DFT results

DFT-PBE run on ordered EuS0.5Te0.5 [P4/mmm, #123] finished: D_calc = 6.338 g/cm^3, mean nearest-neighbor separation = 3.118 Å, lattice parameter a = 4.409 Å, c = 6.249 Å, mean distance between the europium site and the 6 closest atoms = 3.120 Å
vdW-DF run on hafnium zirconium titanium oxide HfZr2TiO8 [Amm2, #38] finished: heat of formation = -3.52 eV atom⁻¹
PET-OMat-S (machine-learned potential) run on ordered Ge0.5Si0.5O2 [P321, #150], +2% biaxial strain in the (0001) plane, other dimensions held finished: total energy per atom referenced to zero strain = 3.154 meV atom⁻¹, average in-plane stress (tensile positive) = 1.416 GPa
SevenNet-0+D3(BJ) (machine-learned potential) run on ordered In0.5Al1.5O3 [R3, #146], -1.5% biaxial strain in the (11-20) plane finished: total energy per atom referenced to zero strain = 4.997 meV atom⁻¹, average in-plane stress (tensile positive) = -5.732 GPa